## undercoordinated C atom with three Si neighbours near the interface of 4H-SiC/SiO2 on the polar faces of the 4H-SiC, 0.8 Å into the 4H-SiC from interface 2, the C face, (000-1), of 4H-SiC against SiO2, total charge 0, reaction: C• + NH3 → C-NH2 + H
LC-ωPBE results
remark: one path at one site in one model; not checked against measurements
Ea (forward): 2.03 eV
reverse activation energy: 1.09 eV
energy change of the reaction (products minus reactants): 0.94 eV

## SiCl3OH···H2O precursor complex on the gas-phase protolysis pathway to SiCl2(OH)2 + HCl, singlet
r2SCAN-D4//ωB97X-D3(BJ) results
remark: not checked against measurements
enthalpy relative to the separated reactants at 298 K: -32.2 kJ/mol

## the aqueous cleavage of the In-O bond of In(OH)2(H2O)-OZn(OH)(H2O)2 (a cluster model of an oxide of In, Ga, Zn or Sn, such as IGZO or ITO) by H2O2 (keeping its O-O bond), 3 further explicit waters, etchant at 1 mol/L, a path on which the metal first binds the new group
PBE0-D3(BJ)/SMD//B3LYP-D4 results
remark: this method missed its lab check; the metal has fewer neighbors than in many solids, so may react far more easily than its film; the metal may hold too few waters; ωB97M-V's barriers on metals are below measured ones; forms with a further bridge, which can be much lower, were left out
log10 of the per-bond transition state theory rate in s⁻¹ at 25 °C in 1 M etchant: 6.5

## a shorted capacitor of polar (Pca21) Hf0.5Zr0.5O2 (001) between Ti-ended TiN(111) electrodes, 8 cation planes thick, ordered alloy, rock-salt TiN strained to fit the film, abrupt single-domain model, polarization counted from cubic fluorite, with 1/2 O added and 1/2 H added for each outermost cation at its top interface, at the top electrode
RPBE on r2SCAN+rVV10 geometries results
remark: the same calculation in r2SCAN+rVV10 missed its lab check; includes any change in the interface's bonding
change in electron barrier height on polarisation reversal (pointing away from the electrode minus towards it): -0.24 eV

## HfO2(-111) (monoclinic, hydroxylated, terminal OH 2.3/nm², bridging OH 2.3/nm²), band of the wag of CH2 bonded to C and Si (mixed with the rock of CH3 bonded to C; one mode per cell) at the reacting site after the step O-H* + Si(nPr)Cl3 → O-Si(nPr)Cl2* + HCl, 1.3 nm² cell
r2SCAN+rVV10 results
remark: not checked against measurements; the product may have lower forms
infrared intensity per cell for polarization perpendicular to the surface: 1.0 km/mol

## (010) surface of β-Ga2O3, hydroxylated with 5.8 terminal and 5.8 bridging OH groups per nm², following adsorption of 2.9 HF per nm², 1.37 nm² cell
r2SCAN+rVV10 results
remark: from a provisional projection; the starting surface has a lower form
initial-state average ICOHP of the back bonds to O left unbroken, for surface Ga that gains 1 added F neighbours: -4.82 eV
final-state average ICOHP of the unbroken back bonds to O of surface Ga atoms having 1 added F neighbours: -4.59 eV

## hydroxylated (0001) surface of α-Al2O3 at a bridging OH coverage of 15.3 nm⁻², band of the Al-O stretch of OH bonded to two Al (one mode per cell) at the reacting site after the step O-SiMe3* + AlMe3 → O-AlMe2* + SiMe4 (earlier: SiMe3(NMe2) binds at O-H and loses NMe2 as HNMe2), 1.4 nm² cell
PBEsol results
remark: not checked against measurements; the product may have lower forms; less sure, as it couples to atoms that were held
infrared intensity per cell for polarization perpendicular to the surface: 19 km/mol

## hydroxylated monoclinic ZrO2(001), with 7.5 bridging OH per nm², recoil ejection of OH from the surface, kick along the outward normal to the group OH as a whole, which has 2 O-Zr bonds to the surface and whose O lies 0.48 Å below the highest atom, 1.07 nm² cell at 0 K, one trajectory after a recoil of 7.275 eV
r2SCAN molecular dynamics results
backward pull on the OH unit 62.1 fs into the trajectory: 0.42 eV/Å

## TaN (tantalum nitride) (P-62m), vacancy-assisted Si migration, on Ta's site, paired with a vacancy of Ta
PBEsol on r2SCAN geometries results
remark: not checked against measurements; may not be converged with the cell's size
solute–vacancy binding energy (positive = attractive): -0.04 eV

## Ti5Si3 (titanium silicide) (P6_3/mcm), Mg at an interstitial site
r2SCAN results
remark: not checked against measurements
heat of solution of Mg from bulk magnesium: 2.86 eV

## O_i in a-In-Ga-O (In:Ga = 1:5), at a site where it rests at charge 0 as a peroxide ion, with O bonded to Ga at 1.87 Å, Ga at 2.12 Å, and O bonded to Ga at 1.89 Å, Fermi level at the conduction band minimum, against ½O2
r2SCAN results
remark: a learned potential made the glass; not checked against measurements, and a related check on crystals missed; one site in one model
formation energy at charge 0: 1.05 eV

## reaction Ni(tmeda)Cl2* + AlCl3* → Ni(tmeda)Cl* + AlCl4* on Al-terminated Ni2Al3(10-11), tmeda: tetramethylethylenediamine
r2SCAN+rVV10//rev-vdW-DF2 results
remark: the same calculation in rev-vdW-DF2 missed its lab check; the path may rise further; a much lower path may exist; only an estimate, as no saddle converged
activation barrier with respect to the separately adsorbed reactants: 1.57 eV